Formula; Space group; Method; Refractive index for 589 nm light polarised parallel to the b-axis; Refractive index along the a axis at 589 nm; Refractive index at 589 nm normal to the ab plane
C3H7ClOSn; P21/c, #14; r²SCAN+rVV10 shifted to the HSE06 gap; 1.81; 1.84; 1.87